Calculated properties

PBEsol predicts that Zr3Ti3GaSb2 (P-62m) has a density of states N(E) averaged over approximately E_F ± 0.4 eV of 0.600 states/eV per atom.